Within HISS, a dangling bond of N3≡Ga• type near the SiO2 interface with both polar faces of Al0.25Ga0.75N (0.6 Å into the Al0.25Ga0.75N from interface 1, the metal face, (0001), of Al0.25Ga0.75N against SiO2, total charge 0, reaction: among the atoms of Ga-H + H2O, a step that breaks Ga-H, Ga-O and O-H and forms Al-O, Ga-O and H-H) (remark: one path at one site in one model; may include a change elsewhere in the stack; not checked against measurements) is found to have a reaction energy (final less initial state) of 1.14 eV. Within HISS, an As DB with one Al, one Ga and one In back bond near the Al2O3/As-terminated In0.5Ga0.5As(001) interface (1.1 Å into the In0.5Ga0.5As from interface 1, the upper As-terminated (001) face of In0.5Ga0.5As against Al2O3, total charge 0, reaction: among the atoms of As• + NH3, a step that breaks As-As and N-H and forms As-H and As-N) (remark: one path at one site in one model; an end point may not be fully relaxed; not checked against measurements) is found to have a reaction energy (final less initial state) of 0.74 eV. regular Al-O bonding site near the all-amorphous interface of Al2O3 on SiO2 (0.1 Å into the amorphous Al2O3 from interface 2, total charge 0, reaction: Al-O + H2 → Al-H + H-O) was studied in RPBE (remark: one path at one site in one model; the bonds that change differ from those named; not checked against measurements), where its reaction energy (final less initial state) equals 0.60 eV. Within r2SCAN, an O vacancy near the o-Hf0.5Zr0.5O2(100)/a-SiO2 interface (0.6 Å into the amorphous SiO2 from interface 1, total charge +2, reaction: H in the O vacancy + H on a nearby anion → the vacancy + H2) (remark: one path at one site in one model; the products have a lower arrangement; not checked against measurements) is found to have a reaction energy (final less initial state) of 1.60 eV.